Calculations on CF2 on P-dimer-terminated InP(100)-(2×2) with an H coverage of one per dimer (coverage 0.72 per nm², intact) with r2SCAN+rVV10 (remark: not checked against measurements; at best metastable, as a reacted form is lower in r2SCAN+rVV10; a bond of the surface opens) yield an energy of adsorption, negative when adsorption is favorable of -1.58 eV.

Calculations on a nearest-neighbor Mg_Ga–Mn_Ga pair in α-gallium nitride (charge -1, Cs symmetry, atom: the defect's Mg, with 4 N as neighbours) with r²SCAN yield an on-site IFC along the stiffest principal axis (rest of the lattice fixed) of 14.4 eV/Å², a self-force constant along the middle principal axis with the rest of the lattice frozen of 13.1 eV/Å² and a minimum principal value of the onsite force-constant tensor Φ_ii (all other atoms clamped) of 12.0 eV/Å².

With r2SCAN+rVV10, we obtain for the band of the skeletal bend at N bonded to two C and two Ir (mixed with the skeletal bend at Ir bonded to 9 Ir and N; the 3rd highest in wavenumber of 3 such; one mode per cell) at the reacting site before the step SiMe3* → SiMe2* + Me* (earlier: SiMe3(NMe2) dissociates at its bond to NMe2) on clean (111) surface of iridium (1.0 nm² cell) a weight of the assigned motion in the band of 49 %.

Calculations on an O vacancy with 2 N in place of 2 O beside it near the interface of monoclinic HfO2(001) on amorphous SiO2 (0.2 Å into the monoclinic HfO2 from interface 1) with r²SCAN (remark: one site in one model; the defect moves or rebonds away from this site; includes a wider rearrangement of the stack; the same calculation in HSE06 missed its lab check) yield a trap energy above the monoclinic HfO2 valence band, 0/-2 transition of 4.00 eV.

Calculations on WOF4 on the Si-terminated tetragonal WSi2(112) surface at an initial Cl coverage of 6.4 atoms/nm² (1.24 nm² cell) with r2SCAN+rVV10//rev-vdW-DF2 (remark: the same calculation in rev-vdW-DF2 missed its lab check on clean surfaces; the surface itself rearranges; the layer has a lower arrangement that the search missed; may include a further rebuilding of the surface; it binds differently on the clean surface) yield a change in adsorption energy relative to the clean surface (positive = weaker binding) of 0.01 eV.

Calculations on the reactant complex of the gas-phase abstraction Rh(EtCp)(cod) + OH → Rh(cyclo[CH2CH2CHCHCH2CHCHCH])(EtCp) + H2O (doublet; cod: 1,5-cyclooctadiene) with r2SCAN-D4//ωB97X-D3(BJ) (remark: not checked against measurements) yield a 298 K enthalpy referenced to the isolated reactants of -83.2 kJ/mol.

With PBEsol on rescaled r2SCAN geometries, we obtain for (111) cleavage through a layer of substitutional Sn on Ge sites in Ge (germanium) (space group Fd-3m, No. 227) (1.79 Sn per nm² or 1 per 4 primitive cells of the plane, neutral cell, cut between atomic planes 2.46 Å apart) (remark: not checked against measurements; less certain, as the guest may lift the face's reconstruction) an E_seg per Sn atom (bulk → relaxed cleavage surface, negative values weaken cohesion) of -0.38 eV, a relative shift of the relaxed separation work from the pure-crystal value of -5.2 % and an ideal work of separation to form two relaxed surfaces of 2.02 J/m2.

With transition-state theory with Eckart tunneling on PW6B95-D3(BJ)//ωB97X-D3(BJ), we obtain for the gas-phase oxidative addition MoHCp(CO)2 + H2O → MoH2Cp(OH)(CO)2 (remark: the same calculation in ωB97M-V missed its lab check on rates; may be far slower at low pressure) a log10 of the high-pressure-limit rate constant (cm³ molecule⁻¹ s⁻¹) at 100 °C of -18.6, a log10 of the high-pressure-limit rate constant (cm³ molecule⁻¹ s⁻¹) at 200 °C of -17.6, a log10 of the high-pressure-limit rate constant (cm³ molecule⁻¹ s⁻¹) at 300 °C of -16.9 and a log10 of the high-pressure-limit rate constant (cm³ molecule⁻¹ s⁻¹) at 400 °C of -16.3.

With HSE06 on r2SCAN geometries, we obtain for an In atom (bonded to 5 O; 3.92 Å from the defect) at interstitial H (charge -1; as a hydroxyl; nearest metals In at 2.5 Å, In at 2.5 Å, In at 2.6 Å, In at 2.9 Å and In at 2.9 Å) in amorphous In-Zn oxide (In:Zn = 5:1) (remark: such values missed their lab check, which had only other elements; a learned potential made the glass; the structure isn't a minimum in HSE06; it may ionize in a larger cell; metals trap two of the electrons, and in HSE06 such forms are almost never as stable as charge +1; includes a lasting rearrangement of the glass) a ¹¹⁵In quadrupolar coupling constant C_Q of 169 MHz.

With optB88-vdW on rev-vdW-DF2 geometries, we obtain for an ordered monolayer of the thiol C18H38S (R-SH → RS* + ½ H2, R = octadecyl) on (0001) face of bare rhenium (4.36 molecules per nm², 2 per cell) (remark: not checked against measurements; noisy by about 0.05 eV) a bare-substrate work function of 5.26 eV.

With RPBE, we obtain for Rh (rhodium) (space group Fm-3m, No. 225) (in tension along [211], other stresses relaxed) (remark: the same calculation in r2SCAN missed its lab check; in r2SCAN an instability sets in before the peak) a theoretical tensile strength, taken at the first true-stress peak of 25.9 GPa.

Calculations on a Ge vacancy with added H near the interface of pseudomorphic Si0.5Ge0.5 on Si(001) (3.5 Å into the Si0.5Ge0.5 from interface 1) with HSE06 (remark: one site in one model; not checked against measurements) yield a defect passivation energy with a reservoir of H2 molecules and a mid-gap Fermi level in Si0.5Ge0.5 (negative for an exothermic reaction) of -0.53 eV.